First-principles data

| Formula | System | Method | Remark | IR intensity per cell with the field normal to the surface [km/mol] |
|---|---|---|---|---|
| α-cristobalite SiO2(101) with 4.9 single silanols per nm² | band of the bend of CH bonded to two C and Ru (the 2nd highest in wavenumber of 5 such; one mode per cell) at the reacting site before the step O-Ru(C5H5)* + H2O → O-Ru(OH)* + CpH (earlier: RuCp2 binds at O-H and loses Cp as CpH), 1.6 nm² cell | r2SCAN+rVV10 | not checked against measurements | 0.0 |